DFT results

Calculations on Hf$_3$Pd$_2$Zn [P4mm] with MACE-MPA-0 (machine-learned potential) yield a formation enthalpy of -0.50 eV per atom. With r2SCAN+D3(BJ)+SOC, we obtain for η-AuSn$_4$ [Ccce] a formation enthalpy of 0.00 eV per atom. Measurements on AuSn4 (η, PtSn4 type, Aea2) find a formation enthalpy of -39.5 kJ/mol. With WC, we obtain for BeZnGeTe$_4$ [I-4] an atomic volume of 27.5 Å^3/atom. With PBEsol, we obtain for CsRbThBaS4 [P2/m] (on the lattice of CsRbThPbS4) a lowest optical phonon frequency at Γ (imaginary shown as negative) of 47.40 1/cm. Calculations on Be2SeTe [I-42d] with PBEsol yield an elastic stiffness c13 of 46.62 GPa, an elastic stiffness c33 of 113.8 GPa, an elastic stiffness c44 of 58.35 GPa, a Poisson's ratio (Voigt–Reuss–Hill average) of 0.223, a polycrystalline P-wave velocity of 5.216 km s⁻¹ and a polycrystalline transverse sound velocity of 3.113 km s⁻¹. With PBEsol, we obtain for Cd$_3$HgSn$_4$S$_4$ [Cm] (uniaxially strained by +2% along [001], zero transverse strain) a mean nearest-neighbour (NN) spacing of 2.682 Å, a shortest Cd–neighbor distance in the first coordination shell of 2.733 Å and a largest Cd–ligand distance in the first coordination shell of 3.493 Å. With HSE06, we obtain for TaRu$_2$Ag [I-4m2] a density of states within about 0.2 eV of the Fermi energy of 0.655 states/eV per atom and an average band velocity magnitude at E$_F$ of 3.469 10⁵ m/s. Calculations on LiAsN$_2$ [I-42d] with vdW-DF-cx yield a formation enthalpy of -0.24 eV per atom. Calculations on Fr2MoAgBr6 [Fm-3m] with PBEsol yield a reciprocal of the direction-averaged inverse hole effective mass of 2.056 m_0, a modulus of rigidity (Hill average) of 11.29 GPa, a Young's modulus (Voigt–Reuss–Hill average) of 30.12 GPa, an elastic stiffness c11 of 45.85 GPa, an elastic stiffness c12 of 22.47 GPa and an elastic stiffness c44 of 11.02 GPa. With r2SCAN+D3(BJ), we obtain for Li2TeBr6 [R-3] (remark: doubtful) an electron effective mass m* of 1.35 m_0. Calculations on Ti$_2$V$_3$Mn [R-3m] with HSE12 yield a density of states within about 0.2 eV of the Fermi energy of 0.693 states/eV per atom. With LDA, we obtain for scheelite-type CaMoO$_4$ [I4$_1$/a] (ε_[001] = +2%, uniaxial) a mean high-frequency relative permittivity of 3.994, a mean long-wavelength refractive index of 1.999 and a signed birefringence (n$_ε$ − n$_ω$) of 0.008. In the lab, unstrained CaMoO4 (powellite, I41/a) shows a refractive index of 1.97 (at 589 nm, anisotropic crystal) and a size of the birefringence of 0.011 (at 589 nm). Calculations on NbWMo4 [Cmmm] with TM yield a density of states within about 0.2 eV of the Fermi energy of 0.498 states/eV per atom. With GAM, we obtain for Pb$_4$SnS$_4$Se [R-3m] a lowest optical phonon frequency at Γ (imaginary shown as negative) of -75.92 1/cm. With PBEsol, we obtain for Sc$_3$ZrCu$_2$ [P4/mmm] (+1.2% biaxial strain parallel to (001)) (remark: without LO-TO splitting) a highest Γ-point phonon frequency of 223 1/cm. Calculations on KSr$_2$SbO [P4/mmm] with r2SCAN yield a mass density of 4.321 g/cc, a mean nearest-neighbour (NN) spacing of 2.779 Å, an a of 5.137 Å, a c-axis lattice parameter of 5.128 Å and an avg. NN distance at the K site (2 neighbors) of 2.564 Å.